Calculated properties

An O atom (neighbours Ga at 1.83 Å (which has 4 O), Zn at 1.91 Å (4 O), Zn at 1.91 Å (4 O)) in non-crystalline Ga-Zn oxide of metal composition Ga:Zn = 1:2 (defect-free, quenched sample 7, rearranged to a lower form, 1 eV broadening, energy scale calibrated to ZnO's measured peak) was studied in LAK with a full core hole on r2SCAN geometries (remark: such values missed their lab check; a learned potential made the glass), where its oxygen K-edge photoabsorption onset (defined by σ reaching 0.25 Mb) equals 532.09 eV, its normalized first moment of the O K-edge XAS spectrum over 528–548 eV equals 538.75 eV, its location of the 1st of 2 maxima in the O K-edge absorption cross-section equals 536.5 eV and its photon energy of O K-edge absorption peak 2 of 2 equals 545.8 eV.
Within r2SCAN meta-GGA, a defect pair of silicon substituting for hafnium and silicon substituting for hafnium in polar orthorhombic HfO₂ in No. 29 (charge -2, C1 symmetry, local vibrational mode: the 7th highest of 7) (remark: may lie within the host's longitudinal optical band) is found to have a squared amplitude of the normalised mass-weighted eigenvector on one O atom at a distance of 1.68 Å from the defect Si of 0.33, a squared amplitude of the normalised mass-weighted eigenvector on one O atom at a distance of 1.69 Å from the defect Si of 0.24, a mode kinetic energy fraction on the defect Si with the longer nearest-neighbor Si–O distance of 0.10, a proportion of the vibrational mode's kinetic energy carried by the defect Si with the smaller separation from its closest O of 0.06, a squared amplitude of the normalised mass-weighted eigenvector on one O atom at a distance of 1.67 Å from the defect Si of 0.03 and a squared amplitude of the normalized mass-weighted eigenvector on an O atom close to the defect of 0.02.
The etch step (*NH)(*O)Si(OH)2 + H2O(g) + H2O(g) → (*NH)Si(OH)3 + *OH + H2O(g) (H2O breaking the Si-O back bond, with a second H2O as the proton's relay; once the site has reacted with 1 H2O) on amorphous Si₂N₂O surface with 1.7 NH₂/nm², 3.4 OH/nm² and 3.4 NH/nm² (at the Si that starts bonded to O at 1.62, O at 1.63, O at 1.66 and N at 1.71 Å, whose 1.66 Å bond breaks, 1.18 nm² cell) was studied in rev-vdW-DF2//r2SCAN+rVV10 (remark: r2SCAN+rVV10 missed its lab check on barriers; a higher saddle may lie on the way; its edge-sharing tetrahedra may be unusually reactive; one patch of a glass that a learned potential made; one site of one small amorphous model; the saddle covers only a later part of the step; the surface is metastable, as it has a lower form), where its activation energy from the adsorbed state equals 2.25 eV and its E(TS) − E(separated reactants) equals 0.75 eV.
The 60 Zn atoms in non-crystalline In-Zn oxide of metal composition In:Zn = 1:5 (defect-free, quenched sample 6) was studied in r2SCAN meta-GGA (remark: not checked against measurements; a learned potential made the glass), where its average initial-state chemical shift in Zn 1s binding energy for the 5 sites that are 3-fold coordinated by oxygen, referenced to the mean over all zinc sites equals 0.65 eV, its average initial-state chemical shift in Zn 1s binding energy for the 50 sites that are 4-fold coordinated by oxygen, referenced to the mean over all zinc sites equals -0.05 eV and its average initial-state chemical shift in Zn 1s binding energy for the 5 sites that are 5-fold coordinated by oxygen, referenced to the mean over all zinc sites equals -0.19 eV.
the reaction Hf(NH3)Cp2Cl* → Hf(NH3)Cp2* + Cl* on Hf/N-terminated HfN(100) was studied in harmonic transition-state theory on rev-vdW-DF2 (remark: this method missed its lab check on barriers), where its log10(k1/s⁻¹), forward step, T = 200 °C equals 7.7, its log10(k1/s⁻¹), forward step, T = 300 °C equals 8.6, its log10(k1/s⁻¹), forward step, T = 400 °C equals 9.3 and its log10 of the reverse reaction rate per site in s⁻¹ at unit coverages and 300 °C equals 0.1.
a single Au adatom on bare wurtzite ZnO(10-10) was studied in transition-state theory on HSE06//r2SCAN+rVV10 with r2SCAN+rVV10's prefactor (remark: the same calculation in r2SCAN+rVV10 missed its lab check on barriers), where its single-path hopping rate in the second most favorable direction at 25 °C equals 52000 s⁻¹, its single-path hopping rate in the second most favorable direction at 100 °C equals 2e+06 s⁻¹, its single-path hopping rate in the second most favorable direction at 250 °C equals 1.3e+08 s⁻¹ and its single-path hopping rate in the second most favorable direction at 400 °C equals 1.3e+09 s⁻¹.
Within harmonic transition-state theory on RPBE//rev-vdW-DF2, CH₃CH₂CH₂* → CH₃CHCH₂* + H* on Al/Cu-terminated θ-CuAl₂(101) is found to have a log10(k1/s⁻¹), forward step, T = 200 °C of 0.3, a log10(k1/s⁻¹), forward step, T = 300 °C of 2.5, a log10(k1/s⁻¹), forward step, T = 400 °C of 4.0 and a log10 of the reverse reaction rate per site in s⁻¹ at unit coverages and 300 °C of 9.7.
an extra Ge atom in amorphous SiOₓ with x = 1.5 (charge +2, Fermi level at mid-gap, mean over cells' lowest sites) was studied in DD-PBE0 on r2SCAN geometries (remark: not checked against measurements; the glass is a bond-switching model), where its incorporation energy relative to an isolated Ge atom equals 1.49 eV.
Within HSE06+D3(BJ), an O dangling bond (backed by three Hf) near the interface of amorphous HfO2 on monolayer MoS2 (1.5 Å into the amorphous HfO2 from interface 2) (remark: one site in one model; a metastable level; this method missed its lab check) is found to have a ΔQ (0/-1) of 4.1 amu^½ Å.
The band of the torsion of SH2 bonded to Zn (one mode per cell) at the reacting site before the step S-H* + HfCl4 → S-HfCl3* + HCl on (110) face of zinc-blende ZnS covered with one H₂S per outermost zinc atom, with one in three molecules dissociated into SH and H (1.2 nm² cell) was studied in DFT (PBEsol) (remark: not checked against measurements), where its IR intensity per cell with the field normal to the surface equals 3.0 km/mol.
Within optB88-vdW//rev-vdW-DF2, the reaction Co(Me-amd)2(g) + 7/4 BH3(g) → Co(s) + 7/4 BH2N(C(CH3)(NCH3))(CH3)(g) + 1/4 N2(g) + CH4(g) (Me-amd: N,N'-dimethylacetamidinate) (remark: this method missed its lab check, putting depositions too far uphill) is found to have a reaction energy (electronic) of -4.58 eV, a free energy of reaction, ΔGr, at 200 °C and a partial pressure of 1 bar for each gas of -4.38 eV, a free energy of reaction, ΔGr, at 300 °C and a partial pressure of 1 bar for each gas of -4.37 eV and a free energy of reaction, ΔGr, at 400 °C and a partial pressure of 1 bar for each gas of -4.36 eV.
Within DD-PBE0, oxygen vacancy in amorphous In–Ga–Zn–O (In:Ga:Zn = 3:1:1) (mean over samples) (remark: a learned potential made the glass; not checked against measurements; some of its traps are shallow in r2SCAN, and may ionise in a larger cell) is found to have an energy separation EC − ET for the +2/0 transition between the lowest-energy sites of the two charge states of -0.11 eV.
Within optB86b-vdW on r2SCAN geometries, gallium substituting for molybdenum in MoP in No. 187 (rich limits set by the pure elements or spontaneous vacancies, ignoring other compounds) (remark: not checked against measurements) is found to have a solution energy of Ga under Mo-rich conditions, relative to bulk Ga of 3.45 eV and a solution energy of Ga under P-rich conditions, relative to bulk Ga of 2.08 eV.
Within DD-PBE0 on HSE06 geometries, mercury substituting for aluminum in sapphire (Al₂O₃) (charge 0, spin 1/2, about C1 symmetry, nucleus: O with 3 Al at 1.83 to 1.96 Å and 1 Hg at 2.28 Å, 2.69 Å from the atom with the most spin) is found to have an isotropic ¹⁷O hyperfine constant A_iso of -15.7 MHz, a ¹⁷O anisotropic hfi parameter (A∥ − a)/2 of -14.7 MHz, a ¹⁷O quadrupole coupling constant of 1.94 MHz and a Voronoi spin population of the atom of 0.080 electrons.
An In atom (neighbours O at 2.07, 2.08, 2.20 and 2.23 Å; nearest metal Zn at 3.19 Å; 2.08 Å from the defect) with the most spin in its sphere at an O vacancy holding one H (charge 0; as H on metal; the missing O was bonded to 2 In and 2 Zn; nearest metals Zn at 2.0 Å, In at 2.1 Å, In at 2.1 Å, Zn at 3.2 Å and Zn at 3.5 Å) in a-In–Ga–Zn–O with cation ratio In:Ga:Zn = 5:1:3 was studied in LAK on r2SCAN geometries (remark: not checked against measurements; a learned potential made the glass; it may ionize in a larger cell; the isotropic part lacks core polarization; this form is never the stable one in HSE06), where its A_iso(¹¹⁵In) equals 3333 MHz, its A_min(¹¹⁵In) (hyperfine principal value of smallest magnitude) equals 3249 MHz, its ¹¹⁵In A-tensor principal value (middle by absolute value) equals 3253 MHz and its principal hyperfine parameter Aii of ¹¹⁵In (largest in magnitude) equals 3496 MHz.
Within HSE06 hybrid DFT, a defect pair of zinc substituting for gallium and lithium substituting for gallium in wurtzite GaN in No. 186 (in its lowest form at each charge) (remark: the pair may not be bound; its two charges lie on unlike sites or axes; not checked against measurements) is found to have a (-2/-1) double acceptor level above the valence band of 1.06 eV, a dε(-1/-2)/dP, referenced to the VBM of -4 meV/GPa and a pressure coefficient of the (-1/-2) transition level relative to the conduction band, as depth below the CBM of 42 meV/GPa.
Within DD-PBE0 on HSE06 geometries, platinum substituting for titanium in antiferrodistortive TiSrO₃ (charge +1, spin 1/2, about C1 symmetry, nucleus: O with 1 Pt at 1.95 Å, 1 Ti at 2.01 Å and 2 Sr at 2.65 to 2.69 Å, 1.95 Å from the atom with the most spin) (remark: some of the distortion may be the host's own) is found to have an isotropic ¹⁷O hyperfine constant A_iso of -4.71 MHz, a ¹⁷O anisotropic hfi parameter (A∥ − a)/2 of -14.8 MHz, a ¹⁷O quadrupole coupling constant of -6.79 MHz and a Voronoi spin population of the atom of 0.091 electrons.
the decomposition of HBr* to Br* and H* on the (110) surface of Al₃Ta, Al-terminated and precovered with 7.2 Br per nm² (1.4 nm² cell) was studied in harmonic transition-state theory on rev-vdW-DF2 (remark: this method missed its lab check on clean surfaces' barriers; the surface itself rearranges; the layer has a lower arrangement that the search missed; may include a further rebuilding of the surface; the saddle is mainly another motion than the bond's breaking), where its log10(k1/s⁻¹), forward step, T = 200 °C equals 8.8, its log10(k1/s⁻¹), forward step, T = 300 °C equals 9.3 and its log10(k1/s⁻¹), forward step, T = 400 °C equals 9.7.
Barium substituting for indium in bixbyite In₂O₃ in No. 206 (S6-symmetric In site, charge -1, no free-carrier scattering, 1e20 defects/cm³) was studied in PBEsol (partly with r2SCAN force constants) + T-matrix and Boltzmann transport (remark: the same calculation in r2SCAN missed its lab check on dopants that give free carriers; the defect's scattering is probably a little low; rough, as an atom is too loosely held to be harmonic), where its suppression of the phonon thermal conductivity at 300 K equals 29 % and its additional thermal resistivity at 300 K equals 31 m K/kW.
Within r2SCAN on PBEsol geometries, I randomly substituted for W in W in No. 229 (6.0 per 100 lattice sites) is found to have a rough proportion of the projected density of states (PDOS) at the Fermi energy due to tungsten of 97 % and a rough proportion of the projected density of states (PDOS) at the Fermi energy due to iodine of 3 %.
The band of the Si-O stretch of OH bonded to Hf and Si (one mode per cell) at the reacting site after the step Ge-O-H* + HfCl4 → Ge-O-HfCl3* + HCl (earlier: GeCl4 binds at O-H and loses Cl as HCl, then H2O replaces the grafted group's Cl with OH, releasing HCl (three times)) on SiO₂(101) (α-cristobalite, 4.9 single silanols/nm²) (1.6 nm² cell) was studied in rev-vdW-DF2 (remark: not checked against measurements; the product may have lower forms; less sure, as it couples to atoms that were held), where its IR intensity per cell with the field normal to the surface equals 11 km/mol.
Within harmonic transition-state theory on optB88-vdW//rev-vdW-DF2, the reaction Al(EtCp)Cl2* → AlCl2* + (EtCp)* on Al/Ru-terminated RuAl(110) (remark: the same calculation in rev-vdW-DF2 missed its lab check on barriers) is found to have a log10 of the reverse reaction rate per site in s⁻¹ at unit coverages and 300 °C of 10.0 and a log10 of the reaction probability per gas-surface collision at 300 °C of 0.0.
The band of the Si-H stretch of SiH bonded to B, C and two Si (one mode per cell) at the reacting site after the step BH3(g) → BH2* + H* (at the two atoms of one dimer (bare Si and bare C)) on bare Si(001) slab with the (2×1) reconstruction (2.4 nm² cell) was studied in rev-vdW-DF2 (remark: not checked against measurements; the product may have lower forms), where its IR intensity per cell with the field normal to the surface equals 11 km/mol.
A C atom (in C6H14N; bonded to H, N and 2 C; C-N 1.50 Å, C-C 1.53 Å) of the adsorbed product of the step SiH3(NiPr2) → SiH3* + NiPr2* on 0.5 ML O(3-fold hollow)/Mo(110)-(2×1) (coverage 0.89 per nm²) was studied in PBEsol ΔSCF on r2SCAN+rVV10 geometries (remark: its lab check passed, but had no case like this; the product may have lower forms), where its C 1s binding energy (referenced to the Fermi level, calibrated to one measured line) equals 285.14 eV.